First-principles data

* AuAlSn2O6 (space group Pmm2, No. 25), at 5 GPa: rVV10 (remark: doubtful) DOS within ~0.2 eV of E_F 0.171 states/eV per atom
* AgIn4 (space group P-6m2, No. 187): DFT-LDA (remark: doubtful) DOS within ~0.2 eV of E_F 0.330 states/eV per atom
* VPtS4 (space group C2/m, No. 12): GGA-PBE DOS within ~0.2 eV of E_F 0.357 states/eV per atom, spin polarization ratio near the Fermi energy 72.31 %, maximum spin magnetic moment on a single atom 1.456 Bohr magnetons
* CdPbTe2 (space group P4/mmm, No. 123), at 4 GPa: GGA-PBEsol DOS within ~0.2 eV of E_F 0.227 states/eV per atom, average electron speed at the Fermi level 5.356 10⁵ m/s
* nickel monosilicide (space group Pmmn, No. 59), at 12 GPa: r²SCAN DOS within ~0.2 eV of E_F 0.231 states/eV per atom, average electron speed at the Fermi level 6.055 10⁵ m/s
* ordered IrGe0.25Si0.75 (space group Pm, No. 6): r²SCAN DOS within ~0.2 eV of E_F 0.419 states/eV per atom
* NiAs-type MoN (space group P63/mmc), +4.5% uniaxial strain along [11-20]: GGA-PBE DOS within ~0.2 eV of E_F 0.487 states/eV per atom, average electron speed at the Fermi level 6.611 10⁵ m/s, elastic strain energy 26.46 meV/atom, uniaxial tensile stress (negative in compression) 18.09 GPa
* hexagonal titanium diboride: r²SCAN DOS within ~0.2 eV of E_F 0.131 states/eV per atom
* marcasite-type nickel diarsenide, +0.8% biaxial strain in the (001) plane: GGA-PBEsol DOS within ~0.2 eV of E_F 0.410 states/eV per atom, elastic strain energy 1.129 meV/atom, half-trace of the in-plane stress tensor (compression negative) 1.603 GPa
* CuGe2SnO5 (space group P3m1, No. 156): r²SCAN+rVV10 DOS within ~0.2 eV of E_F 0.215 states/eV per atom
* InAl2 (space group I4/mmm, No. 139), at 12 GPa: r²SCAN+rVV10 DOS within ~0.2 eV of E_F 0.372 states/eV per atom
* ZrAgSi2 (space group P4/nmm, No. 129): TPSS DOS within ~0.2 eV of E_F 0.400 states/eV per atom
* Pd4BC (space group I422, No. 97): DFT-LDA DOS within ~0.2 eV of E_F 0.410 states/eV per atom
* Ta2NbMoP4 (space group P3m1, No. 156), +3% biaxial strain in the (0001) plane: GGA-PBEsol DOS within ~0.2 eV of E_F 0.287 states/eV per atom, elastic strain energy 23.85 meV/atom, half-trace of the in-plane stress tensor (compression negative) 8.289 GPa
* Mn2ZnTe3 (space group P-3m1, No. 164), -1.5% uniaxial strain along [0001], other dimensions held: GGA-PBE DOS within ~0.2 eV of E_F 0.450 states/eV per atom, spin polarization ratio near the Fermi energy 8.43 %, maximum spin magnetic moment on a single atom 4.141 Bohr magnetons
* WMoSi4 (space group Cmmm), -1.5% biaxial strain in the (100) plane: GGA-PBE DOS within ~0.2 eV of E_F 0.076 states/eV per atom